scandium selenide ScSe2, V_Se (q = 0) (3-fold site) in a sheet, supercell of 36 atoms by HISS → ionization potential 6.79 eV
ordered Mg0.25Zn0.75Te, slab model of the (11-20) surface, approximately 11 Å thick, with S on the outermost Te sites by PBEsol → ionization potential 5.39 eV
sodium radium iridium hydride NaRaIrH6 (F-43m, No. 216), (110)-oriented surface, slab thickness = 5.6 Å by HSE06 → ionization potential 5.22 eV
TiSnS3Se, neutral S vacancy (site 4 of 6) in a sheet, 36-atom cell by r2SCAN (remark: doubtful) → ionization potential 5.72 eV
zirconium mercury sulfide ZrHgS2 (R-3m, No. 166), (11-20)-oriented surface, slab thickness = 7.2 Å by SG4 → ionization potential 5.16 eV
magnesium hafnium oxide MgHfO3 (R-3, No. 148), (10-11)-oriented surface, slab thickness = 17.5 Å by PBEsol → ionization potential 6.26 eV
ordered In0.25Al0.75As0.5Sb0.5 (P3m1, No. 156), (11-20)-oriented surface, slab thickness = 4.2 Å by HSE03 → ionization potential 5.70 eV
H2Ra2Te (I4/mmm, No. 139), (101)-oriented surface, slab thickness = 4.2 Å by HSE06 → ionization potential 3.64 eV
CO3Tl2 (C2/m, No. 12), (001)-oriented surface, slab thickness = 19.2 Å by TM → ionization potential 5.50 eV
NaLiBe2P2 (P-3m1), (11-20) surface, 5.5 Å film by MS1 → ionization potential 4.74 eV
TlCdInBr6 (P312), (11-20) surface, 7.0 Å film by r2SCAN → ionization potential 7.40 eV
silver hafnium chloride Ag2HfCl6, Zn_Ag in a sheet, on 1 of 8 sublattice sites by HSE06 → ionization potential 4.37 eV
AgAlTe2, (010) film, about 9 Å thick ({110} on the underlying cubic axes), with Se for the outermost Te by HSE06 → ionization potential 6.00 eV
BaN6 (P21/m), (010) surface, 6.5 Å film by HISS → ionization potential 6.32 eV
Br2HTl, slab model of the (100) surface, thickness: approx. 7 Å, indexing: ordered cell, substitution: Cl for outermost Br by WC → ionization potential 6.20 eV
Al2B4N5P (R3), sheet, 1 layer by r2SCAN+D3(BJ) (remark: doubtful) → ionization potential 5.56 eV